First-principles data

## gas-phase dissociative electron attachment e⁻ + SeEtF → SeF + C2H5⁻
ωB97M-V//ωB97X-D3(BJ) results
remark: not checked against measurements
thermodynamic energy threshold E_thr at 0 K: 2.91 eV

## gas-phase dissociative ionization e⁻ + InEtCl → InEt⁺ + Cl + 2 e⁻
B2GP-PLYP-D3(BJ)//ωB97X-D3(BJ) results
remark: not checked against measurements
thermodynamic energy threshold E_thr at 0 K: 9.72 eV

## the gas-phase dissociative ionization e⁻ + TiF2(NMe2)2 → TiF2(NMe2) + NMe2⁺ + 2 e⁻
r²SCAN-D4//ωB97X-D3(BJ) results
remark: not checked against measurements; a ground state's spin is unsure; the ion is taken intact, though it has a lower isomer
thermodynamic energy threshold E_thr at 0 K: 11.80 eV

## dissociative attachment of a free electron to RuH2F (gas phase, products RuHF⁻ and H)
ωB97M-V//ωB97X-D3(BJ) results
remark: not checked against measurements; a species has a lower, rearranged form
thermodynamic energy threshold E_thr at 0 K: 0.48 eV

## electron-induced dipolar dissociation of gaseous SbF2Br into Br⁻ and SbF2⁺
B2GP-PLYP-D3(BJ)//ωB97X-D3(BJ) results
remark: not checked against measurements
thermodynamic energy threshold E_thr at 0 K: 8.40 eV

## gas-phase dissociative ionization e⁻ + ZnMe(OH) → Zn(OH)⁺ + CH3 + 2 e⁻
CCSD(T)//ωB97X-D3(BJ) results
remark: not checked against measurements
thermodynamic energy threshold E_thr at 0 K: 11.93 eV

## gas-phase dissociative electron attachment e⁻ + MoPhCl5 → MoPhCl4 + Cl⁻
PBE0-D3(BJ)//ωB97X-D3(BJ) results
remark: not checked against measurements
thermodynamic energy threshold E_thr at 0 K: -2.36 eV

## gas-phase dissociative ionization e⁻ + Mo(MeCp)(CO)(NO) → Mo(MeCp)(NO)⁺ + CO + 2 e⁻
B2GP-PLYP-D3(BJ)//ωB97X-D3(BJ) results
remark: not checked against measurements; the double hybrid and the other functionals disagree
thermodynamic energy threshold E_thr at 0 K: 9.43 eV

## gas-phase dissociative electron attachment e⁻ + GeH2Et2 → GeHEt2⁻ + H
B2GP-PLYP-D3(BJ)//ωB97X-D3(BJ) results
remark: not checked against measurements
thermodynamic energy threshold E_thr at 0 K: 2.27 eV

## formation of the CF3CH2OCF2⁺/CHF2⁻ ion pair in electron collisions with free CF3CH2OCF2CHF2 molecules, parent molecule: 1,1,2,2-tetrafluoroethyl 2,2,2-trifluoroethyl ether
PBE0-D3(BJ)//ωB97X-D3(BJ) results
remark: not checked against measurements
thermodynamic energy threshold E_thr at 0 K: 10.94 eV

## electron-induced dipolar dissociation of gaseous PtBr4 into Br⁻ and PtBr3⁺
PBE0-D3(BJ)//ωB97X-D3(BJ) results
remark: not checked against measurements; a ground state's spin is unsure
thermodynamic energy threshold E_thr at 0 K: 8.06 eV

## dissociative electron attachment to gas-phase Pt(CO)2(OH2) producing Pt(CO)2⁻ and H2O
ωB97M-V//ωB97X-D3(BJ) results
remark: not checked against measurements
thermodynamic energy threshold E_thr at 0 K: -0.73 eV

## gas-phase dissociative ionization e⁻ + CoCp → Co⁺ + Cp + 2 e⁻
PBE0-D3(BJ)//ωB97X-D3(BJ) results
remark: not checked against measurements
thermodynamic energy threshold E_thr at 0 K: 10.45 eV

## gas-phase dissociative ionization e⁻ + RuMeCl → RuMe⁺ + Cl + 2 e⁻
B2GP-PLYP-D3(BJ)//ωB97X-D3(BJ) results
remark: not checked against measurements; a ground state's spin is unsure
thermodynamic energy threshold E_thr at 0 K: 11.06 eV

## the gas-phase dissociative electron attachment e⁻ + SnMe3(CH2SiMe3) → SnMe2(CH2SiMe3) + CH3⁻
r²SCAN-D4//ωB97X-D3(BJ) results
remark: not checked against measurements
thermodynamic energy threshold E_thr at 0 K: 2.81 eV

## the gas-phase ion-pair formation e⁻ + TiPhCl3 → TiCl3⁻ + Ph⁺ + e⁻
ωB97M-V//ωB97X-D3(BJ) results
remark: not checked against measurements; far from the other functionals
thermodynamic energy threshold E_thr at 0 K: 8.39 eV